Calculated properties

crystal & symmetry & method & magnetic moment [Bohr magnetons per atom] \\
\hline
Pt2FeGa & I4/mmm & DFT (r2SCAN) & 0.9 \\
TiSi$_{5}$O$_{12}$ & I-4m2, no. 119 & DFT (r2SCAN) & 0.0 \\
hafnium(IV) oxide & Pca2$_{1}$, no. 29 & DFT (PBE) & 0.0 \\
NaCs$_{2}$Sb & P6$_{3}$/mmc, no. 194 & BEEF-vdW & 0.0 \\
MnCoCa$_{2}$O$_{5}$ & Ima2, no. 46 & r2SCAN+U & 0.0 \\
PtSr$_{2}$O$_{3}$ & Immm, no. 71 & hybrid DFT (HSE06) & 0.0 \\
tellurium pentoxide & P-1, no. 2 & r2SCAN+D4 & 0.0 \\
ScNi$_{2}$O$_{4}$ & I4$_{1}$/a, no. 88 & DFT (r2SCAN) & 0.0 \\